tetragonal BaGeSc (P4/nmm)
functional: r2SCAN+rVV10
local magnetic moment on Ba: 0.11 Bohr magnetons
local magnetic moment on Sc: 0.33 Bohr magnetons
local magnetic moment on Ge: -0.05 Bohr magnetons

trigonal Cs$_{2}$N$_{5}$O$_{15}$Pt (P3$_{2}$21)
functional: r2SCAN
local magnetic moment on Pt: 0.50 Bohr magnetons

PuMg3Rh4 (P4/mmm)
functional: r2SCAN
local magnetic moment on Pu: 4.03 Bohr magnetons
local magnetic moment on Rh: -0.10 Bohr magnetons

monoclinic Ag$_{2}$F$_{8}$NiRh (P2/m)
functional: r2SCAN
local magnetic moment on Ag: -0.20 Bohr magnetons
local magnetic moment on Ni: 1.55 Bohr magnetons
local magnetic moment on Rh: -0.13 Bohr magnetons

orthorhombic BiMnO$_{3}$ (Pnma)
functional: r2SCAN
local magnetic moment on Mn: 3.43 Bohr magnetons
experimental value: BiMnO3 (monoclinic perovskite, C2): ordered moment 3.2 μB (for Mn, 20 K, neutron powder diffraction)

tetragonal CCr$_{2}$La$_{2}$Si$_{2}$ (I4/mmm)
functional: r2SCAN+rVV10
local magnetic moment on La: -0.14 Bohr magnetons
local magnetic moment on Cr: 1.55 Bohr magnetons
local magnetic moment on Si: -0.09 Bohr magnetons
local magnetic moment on C: -0.24 Bohr magnetons

tetragonal Ba$_{2}$IrRuSi$_{2}$ (P$\bar{4}$m2)
functional: r2SCAN+rVV10
local magnetic moment on Ba: 0.07 Bohr magnetons

tetragonal trirutile CrO$_{6}$Ta$_{2}$
functional: r2SCAN+U
local magnetic moment on Cr: 2.83 Bohr magnetons
local magnetic moment on Ta: 0.14 Bohr magnetons